Calculated properties

When C6H4BrNO2 in P21/c is calculated with r2SCAN+rVV10, the electrons per atom (filled shells, N 2p) is 3.6, the band centre from the valence band top (filled shells, N 2p) is -4.16 eV, the electrons per atom (filled shells, Br 4p) is 5.0 and the band centre from the valence band top (filled shells, Br 4p) is -1.80 eV.

When Sr2Pd4CuAs3 in P-4m2 is calculated with r2SCAN, the electrons per atom (filled shells, As 4p) is 3.9 and the band centre from the Fermi level (filled shells, As 4p) is -3.56 eV.